Simulation summary

Compound	Space group	Method	Electrons per atom (filled shells, Sn 5s)	Band centre from the Fermi level (filled shells, Sn 5s) [eV]	Electrons per atom (filled shells, Sn 5p)	Band centre from the Fermi level (filled shells, Sn 5p) [eV]
Sn4La3Ba2	P2_1/c	r2SCAN	1.5	-7.00	3.3	-1.64